Computed values

Compound, Symmetry, Functional, Formation energy [eV per atom]
GeTeO4, "Cmmm, orthorhombic", MACE-MPA-0+D3(BJ) (machine-learned potential), -1.38
K3BaSe2Cl, "P4/mmm, tetragonal", PET-OMat-S (machine-learned potential), -1.55